DFT results

RbZn₄P₃ in P4/mmm, #123, free holes / r2SCAN with spin–orbit coupling (remark: The undoped crystal's own electrons and holes change the coefficient by 10 μV/K or more up to 10¹⁹ per cm³ at 600 K and up to 10²⁰ at 900 K, and the second set's often at heavier doping and lower temperature too. Those values, of which some even have their sign reversed, hang on the gap, and on giving electrons and holes the same relaxation time. r2SCAN usually makes a gap too narrow. HSE06 gives these bands a gap of 0.96 eV) / max. power factor/τ (T = 300 K): 17 ×10¹⁰ W/(m K² s) / max. power factor/τ (T = 600 K): 38 ×10¹⁰ W/(m K² s) / max. power factor/τ (T = 900 K): 57 ×10¹⁰ W/(m K² s)
CaYCuTe₃ in P2₁/m, #11, electron transport / HSE06 with spin–orbit coupling / max. power factor/τ (T = 300 K): 5.9 ×10¹⁰ W/(m K² s) / max. power factor/τ (T = 600 K): 11 ×10¹⁰ W/(m K² s) / max. power factor/τ (T = 900 K): 17 ×10¹⁰ W/(m K² s)
hexagonal WO3 in P6/mmm, holes / HSE06 with spin–orbit coupling / max. power factor/τ (T = 300 K): 25 ×10¹⁰ W/(m K² s) / max. power factor/τ (T = 600 K): 49 ×10¹⁰ W/(m K² s) / max. power factor/τ (T = 900 K): 67 ×10¹⁰ W/(m K² s)
SrLaAlS₄ in P2₁/m, #11, electron transport / HSE06 with spin–orbit coupling / max. power factor/τ (T = 300 K): 3.1 ×10¹⁰ W/(m K² s) / max. power factor/τ (T = 600 K): 9.6 ×10¹⁰ W/(m K² s) / max. power factor/τ (T = 900 K): 16 ×10¹⁰ W/(m K² s)
Ba₃Si₂P₄ in C2/c, #15, electron transport / r2SCAN with spin–orbit coupling (remark: The undoped crystal's own electrons and holes change the coefficient by 10 μV/K or more up to 10¹⁸ per cm³ at 900 K, and the second set's often at heavier doping and lower temperature too. Those values hang on the gap, and on giving electrons and holes the same relaxation time. r2SCAN usually makes a gap too narrow. HSE06 gives these bands a gap of 1.24 eV) / max. power factor/τ (T = 300 K): 8.1 ×10¹⁰ W/(m K² s) / max. power factor/τ (T = 600 K): 23 ×10¹⁰ W/(m K² s) / max. power factor/τ (T = 900 K): 36 ×10¹⁰ W/(m K² s)
Cd₂As₃I in C2/c, #15, electron transport / HSE06 with spin–orbit coupling / max. power factor/τ (T = 300 K): 5.3 ×10¹⁰ W/(m K² s) / max. power factor/τ (T = 600 K): 18 ×10¹⁰ W/(m K² s) / max. power factor/τ (T = 900 K): 34 ×10¹⁰ W/(m K² s)
MoO₃-II, electron transport / HSE06 with spin–orbit coupling / max. power factor/τ (T = 300 K): 13 ×10¹⁰ W/(m K² s) / max. power factor/τ (T = 600 K): 31 ×10¹⁰ W/(m K² s) / max. power factor/τ (T = 900 K): 49 ×10¹⁰ W/(m K² s)
Ba₃MgTa₂O₉ in P3̄m1, #164, electron transport / r2SCAN with spin–orbit coupling / (PF/τ)_max (300 K, abs(S) ≥ 100 μV/K): 6.5 ×10¹⁰ W/(m K² s)
Ag₃Hg₂In₃Te₈ in P4̄, #81, electron transport / HSE06 with spin–orbit coupling / (PF/τ)_max (300 K, abs(S) ≥ 100 μV/K): 0.86 ×10¹⁰ W/(m K² s) / (PF/τ)_max (600 K, abs(S) ≥ 100 μV/K): 2.4 ×10¹⁰ W/(m K² s) / (PF/τ)_max (900 K, abs(S) ≥ 100 μV/K): 5.9 ×10¹⁰ W/(m K² s)
CsBF₄ in Pnma, #62, free holes / HSE06 with spin–orbit coupling (remark: The holes are so heavy that they may hop rather than move in bands, which the calculation assumes) / max. power factor/τ (T = 300 K): 4.6 ×10¹⁰ W/(m K² s) / max. power factor/τ (T = 600 K): 3.9 ×10¹⁰ W/(m K² s) / max. power factor/τ (T = 900 K): 3.2 ×10¹⁰ W/(m K² s)
Sr₂HfS₄ in Pbam, #55, electron transport / r2SCAN with spin–orbit coupling / (PF/τ)_max (300 K, abs(S) ≥ 100 μV/K): 7.6 ×10¹⁰ W/(m K² s)
CdGa₄P₄S in R3m, #160, free holes / HSE06 with spin–orbit coupling / (PF/τ)_max (600 K, abs(S) ≥ 100 μV/K): 15 ×10¹⁰ W/(m K² s)
CuAu-ordered Ga₀.₅Al₀.₅As in P4̄m2, #115, electron transport / HSE06 with spin–orbit coupling / max. power factor/τ (T = 300 K): 12 ×10¹⁰ W/(m K² s) / max. power factor/τ (T = 600 K): 44 ×10¹⁰ W/(m K² s) / max. power factor/τ (T = 900 K): 90 ×10¹⁰ W/(m K² s)
Y₂Si(PO₄)₂(P₂O₇) in P2₁2₁2, #18, electron transport / r2SCAN with spin–orbit coupling / max. power factor/τ (T = 300 K): 3.1 ×10¹⁰ W/(m K² s) / max. power factor/τ (T = 600 K): 8.2 ×10¹⁰ W/(m K² s) / max. power factor/τ (T = 900 K): 14 ×10¹⁰ W/(m K² s)
HfW2O8 in P-3m1, holes / r2SCAN with spin–orbit coupling / max. power factor/τ (T = 300 K): 23 ×10¹⁰ W/(m K² s) / max. power factor/τ (T = 600 K): 29 ×10¹⁰ W/(m K² s) / max. power factor/τ (T = 900 K): 30 ×10¹⁰ W/(m K² s)
Ag6GeO4(SO4) in I41/amd, electrons / HSE06 with spin–orbit coupling / max. power factor/τ (T = 300 K): 3.3 ×10¹⁰ W/(m K² s) / max. power factor/τ (T = 600 K): 8.7 ×10¹⁰ W/(m K² s) / max. power factor/τ (T = 900 K): 16 ×10¹⁰ W/(m K² s)